DFT-r2SCAN gives hexagonal NdCuAl (space group No. 189) a free-carrier plasma energy without interband screening of 2.74 eV, a lowest of the three principal unscreened plasma energies of 2.38 eV, a lowest plasmon energy ħω_pl of 13.60 eV, a fraction of incident sunlight absorbed by an opaque specimen of 43 %, a light transmittance τ$_{v}$ of a 10 nm layer of 22 % and a bandwidth of hyperbolic dispersion of 0.00 eV. DFT-r2SCAN predicts that F6RuSr (space group C2) has a pressure coefficient of the band gap dE_g/dP of 1.4 meV/GPa, a calculated derivative of the band gap with respect to ln V of -0.06 eV, a calculated volume deformation potential of the minimum direct band gap of -0.07 eV, a d ln μ/d ln V of the magnetic moment μ of 0.03 and a bulk modulus of elasticity of 41.0 GPa. r2SCAN+rVV10 gives WS8Cl6 (space group P-1) a Pugh's ratio B/G of 1.54, a compressional wave velocity of 2.78 km/s, a S-wave velocity V$_{S}$ of 1.64 km/s, an average sound speed v$_{avg}$ of 1.81 km/s, a Debye temperature of 184 K and a glass limit of κ$_{lat}$ of 0.39 W m-1 K-1. DFT-HSE06 gives orthorhombic MgNiFeO(PO$_{4}$)$_{2}$ (space group No. 62) a calculated band gap of 1.2 eV. r2SCAN+rVV10 gives triclinic C$_{20}$H$_{12}$N$_{2}$O$_{8}$ (space group No. 2) a density-of-states mass of conduction electrons of 5.4 m₀, a 300 K effective density of conduction-band states N$_{C}$ of 3.2e+20 cm^-3, an energy separation between the two lowest conduction bands of 1.45 eV, an effective hole mass of 16 m₀, a hole DOS effective mass of 15 m₀ and an effective valence band density of states (300 K) of 1.4e+21 cm^-3. DFT-r2SCAN predicts that tetragonal CaMg$_{2}$Cu$_{4}$ (space group No. 139) has an average partial charge on calcium by Bader partitioning of 1.38 e, an average partial charge on magnesium by Bader partitioning of 1.49 e and an average partial charge on copper by Bader partitioning of -1.09 e. DFT-r2SCAN gives orthorhombic FeCo$_{2}$B (space group No. 62) a plasma frequency ω$_{p}$ of 3.27 eV, a root-mean-square Fermi velocity of 2.57 ×10⁵ m/s, a ρ$_{0}$ × λ of 15.7 ×10⁻¹⁶ Ω m², a minimum plasma energy ħω_p of 2.70 eV, a Drude plasma energy (maximum over directions) of 3.57 eV and a ρ × λ (best axis) of 12.7 ×10⁻¹⁶ Ω m². DFT-r2SCAN predicts that tetragonal Hf$_{3}$Pd$_{12}$Zn (space group No. 123) has an imaginary part of the dielectric constant due to interband transitions at 0.5 eV of 27, an imaginary part of the dielectric constant due to interband transitions at 0.75 eV of 20, an imaginary part of the dielectric constant due to interband transitions at 1 eV of 11, an imaginary part of the dielectric constant due to interband transitions at 1.25 eV of 12, an imaginary part of the dielectric constant due to interband transitions at 1.5 eV of 15 and an imaginary part of the dielectric constant due to interband transitions at 2 eV of 33. DFT-r2SCAN gives beta-DyAl3 (space group R-3m) a ΔE$_{f}$ of -0.5 eV atom⁻¹. DFT-r2SCAN gives cubic VFe$_{4}$Zn (space group No. 216) a free-carrier plasma energy without interband screening of 3.66 eV, a lowest plasmon energy ħω_pl of 14.50 eV, a fraction of incident sunlight absorbed by an opaque specimen of 38 %, a light transmittance τ$_{v}$ of a 10 nm layer of 18 % and an average interband contribution to Im(ε) in the 800–2500 nm range of 54. DFT-r2SCAN gives rhombohedral Fe$_{4}$CoGa$_{2}$ (space group No. 166) a plasma frequency ω$_{p}$ of 5.98 eV, a root-mean-square Fermi velocity of 5.23 ×10⁵ m/s, a ρ$_{0}$ × λ of 9.17 ×10⁻¹⁶ Ω m², a minimum plasma energy ħω_p of 5.48 eV, a Drude plasma energy (maximum over directions) of 6.22 eV and a ρ × λ (best axis) of 8.32 ×10⁻¹⁶ Ω m². DFT-r2SCAN predicts that cubic AuSb (space group No. 225) has an imaginary part of the dielectric constant due to interband transitions at 0.5 eV of 30, an imaginary part of the dielectric constant due to interband transitions at 0.75 eV of 31, an imaginary part of the dielectric constant due to interband transitions at 1 eV of 26, an imaginary part of the dielectric constant due to interband transitions at 1.25 eV of 20, an imaginary part of the dielectric constant due to interband transitions at 1.5 eV of 18 and an imaginary part of the dielectric constant due to interband transitions at 2 eV of 17.